Simulation summary

At the rev-vdW-DF2 with spin-orbit coupling level, a 60°-aligned WSe2 (bottom)/MoSe2 (top) heterobilayer with stacking order AbA-CbC (sites lettered from the bottom, anions in capitals, strained to a common lattice, doped by two symmetric gates, carriers at 300 K, atoms held fixed) (remark: not checked against measurements) shows a share of the carriers on layer 1 from the bottom with 3×10¹³ holes per cm² of 0.82, a share of the carriers on layer 2 from the bottom with 3×10¹³ holes per cm² of 0.18, a share of the carriers on layer 1 from the bottom with 1×10¹³ holes per cm² of 0.98, a share of the carriers on layer 2 from the bottom with 1×10¹³ holes per cm² of 0.02, a share of the carriers on layer 1 from the bottom with 0.3×10¹³ holes per cm² of 0.99 and a share of the carriers on layer 2 from the bottom with 0.3×10¹³ holes per cm² of 0.01.
At the r²SCAN level, an Ag_i center in low quartz (silicon(IV) oxide) (in its lowest form at each charge) (remark: not checked against measurements) shows a relaxation volume (charge +1, Fermi level at the valence band top) of 18.7 Å³, a relaxation volume (charge +1, Fermi level at the conduction band bottom) of 33.6 Å³, a slope of the formation energy with tensile biaxial strain in the (001) plane (charge +1, Fermi level at the valence band top) of -95 meV/%, a slope of the formation energy with tensile strain under uniaxial stress along [100] (charge +1, Fermi level at the valence band top, minimum over orientations) of -57 meV/% and a slope of the formation energy with tensile strain under uniaxial stress along [100] (charge +1, Fermi level at the valence band top, maximum over orientations) of -5 meV/%.
At the r²SCAN level, a Ga atom (bonded to 4 O; 2.43 Å from the defect) at interstitial H (charge -1; as a hydroxyl; nearest metals Ga at 2.4 Å, Zn at 2.5 Å, Zn at 2.5 Å, In at 2.6 Å and In at 3.1 Å) in amorphous InGaZnO4 of low density (5.24 g/cm³) (remark: such values missed their lab check; a learned potential made the glass; metals trap two of the electrons, and in HSE06 such forms are almost never as stable as charge +1; includes a lasting rearrangement of the glass) shows a quadrupole coupling C_Q of ⁷¹Ga of 17.8 MHz and a field-gradient asymmetry η of 0.06.
At the r²SCAN+rVV10 level, TiI4 on bare alpha-Al2O3(0001) (coverage 0.73 per nm², intact) (remark: partly dissociated, with a bond stretched by over 18%; at best metastable, as a reacted form is lower in r2SCAN+rVV10) shows a deformation energy of the surface of 3.39 eV, a deformation energy of the adsorbate of 4.86 eV, an interaction energy of the deformed adsorbate and surface of -11.35 eV, a nonlocal dispersion term of the adsorption energy of -0.80 eV, a zero-point energy change on adsorption of 0.02 eV and a highest harmonic wavenumber of the adsorbate of 321 cm-1.
According to PBE0-D3(BJ)//ωB97X-D3(BJ), dissociative electron ionisation of an isolated SbHF2 molecule giving neutral SbHF, F⁺ and 2 outgoing electrons (remark: not checked against measurements) has a thermochemical threshold energy at 0 K of 21.93 eV.
According to HSE06, V_O defect in amorphous In-Zn oxide, In/Zn = 1/1 (162-atom sample no. 7, Fermi level at the conduction band minimum, against ½O2) (remark: a learned potential made the glass; not checked against measurements) has a formation energy at the most stable site (charge +2) of 1.35 eV and a formation energy at the most stable site (charge 0) of 2.31 eV.
According to r²SCAN+rVV10, a polar o-phase (Pca21) ZrO2 (001) film with 4 layers of metal ions and vacuum on both sides (polar axis c, in-plane lattice relaxed, with areas as cut, bare, faces named by its polarization as cut) (remark: not checked against measurements; the film left that phase as it relaxed, and what it became depends on the search; the k-mesh can miss a band edge) has an ionisation energy (polarization's positive face) of 8.36 eV, an ionisation energy (polarization's negative face) of 8.36 eV, an electron affinity (polarization's positive face) of 3.65 eV, an electron affinity (polarization's negative face) of 3.65 eV and a computed band gap (counting any surface states) of 4.71 eV.
According to rev-vdW-DF2, CH3C(NH)NH2 adsorbed on Al/Co-terminated CoAl(110) (remark: this method missed its lab check on binding energies) has a harmonic free energy of adsorption at 10 Pa (200 °C) of -0.29 eV, a harmonic free energy of adsorption at 10 Pa (300 °C) of 0.01 eV and a harmonic free energy of adsorption at 10 Pa (400 °C) of 0.31 eV.
According to r²SCAN with spin–orbit coupling + Boltzmann transport with a constant relaxation time, B19 RhMo (No. 51) (r2SCAN structure, axes b < a < c) (remark: the same calculation in r2SCAN missed its lab check on Hall coefficients for a constant mean free path; the lattice has imaginary phonons at 295 K in one or more functionals) has an ordinary weak-field Hall coefficient at 295 K (negative if electron-like) (field along a) of 1.80 ×10⁻¹⁰ m³/C, an ordinary weak-field Hall coefficient at 295 K (negative if electron-like) (field along b) of 2.65 ×10⁻¹⁰ m³/C, an ordinary weak-field Hall coefficient at 295 K (negative if electron-like) (field along c) of 0.932 ×10⁻¹⁰ m³/C and an ordinary weak-field Hall coefficient at 295 K (negative if electron-like) (averaged over directions) of 1.79 ×10⁻¹⁰ m³/C.
At the LDA level, anatase TiO2 co-doped with 1 N and 1 F on O sites per 16 formula units (lowest arrangement found, stress-free, space group Pmm2, the ideal anatase cell's axes a ≤ b) (remark: not checked against measurements) shows a lattice constant a of 3.743 Å, a lattice constant b of 3.759 Å, a lattice constant c of 9.459 Å and a volume per formula unit of 33.27 Å³.
At the PBEsol level, perovskite-phase SrTiO3 ((001) film clamped to the lattice of SrIrO3, space group Ima2, pseudocubic axes a ≤ b, single domain at 0 K and fixed strain) (remark: the same calculation in r2SCAN+rVV10 missed its lab check; a very soft mode makes the permittivity uncertain normal to the film; the cell is polar, so this may be a frozen ferroelectric's response; omits the quantum motion that keeps real SrTiO3 non-polar) shows a mean static permittivity of 191, a static permittivity normal to the film of 288, a static permittivity along a of 143, a static permittivity along b of 143 and a static permittivity along c of 288.
At the rev-vdW-DF2 level, the reaction Ni(acac)* → Ni(CH3C(O)CC(CH3)O)* + H* on Al/Ni-terminated NiAl(110) (acac: acetylacetonate) (remark: this method missed its lab check; the barrier may be too low, as DFT didn't follow the whole path) shows an activation barrier from the adsorbed reactant of 1.05 eV.
At the r²SCAN on HSE06 geometries level, the H_i–Sn_Hf pair in baddeleyite-type hafnium(IV) oxide (charge 0, spin 1/2, about C1 symmetry, nucleus: O with 1 H at 0.97 Å, 2 Hf at 2.14 to 2.24 Å and 1 Sn at 2.29 Å, 2.29 Å from the atom with the most spin) (remark: this charge is never the stable one) shows a quadrupole coupling eQVzz/h of ¹⁷O of -6.48 MHz and a net spin on the atom (in its Voronoi cell) of 0.061 electrons.
At the RPBE//rev-vdW-DF2 level, carbon adatom layer on the RhAl(110) surface exposing both aluminum and rhodium (1.01 nm² cell) (remark: not checked against measurements) shows a mean formation energy per adsorbate (1.0 per nm², against CH4(g) and H2(g)) of 3.30 eV, a mean formation energy per adsorbate (4.0 per nm², against CH4(g) and H2(g)) of 3.34 eV and a mean formation energy per adsorbate (5.9 per nm², against CH4(g) and H2(g)) of 3.56 eV.
According to r²SCAN, As on Si's site next to a vacancy of C in 4H-SiC (P63mc) (on the hexagonal site of C and the hexagonal site of Si, net spin 1 μB at charge +2 and 0 μB at charge +1) has a mass-weighted displacement ΔQ between the charge states (+2/+1) of 1.36 amu^½ Å and a largest displacement of an atom between the charge states (+2/+1) of 0.13 Å.
According to optB88-vdW//r²SCAN+rVV10, the reaction Ru(dmbd)(CO)3 → Ru(dmbd)(CO)2* + CO* (Ru(dmbd)(CO)3 = tricarbonyl(2,3-dimethylbutadiene)ruthenium) at a full inhibitor layer of acetylacetone (enol) (bound by Hacac → C5H7O2* + ½ H2; 2.5 per nm²), less one molecule per cell, on bare Ru(0001) (1.57 nm² cell) (remark: not checked against measurements) has a reaction energy (from the separated reactants to the adsorbed products) of -2.63 eV.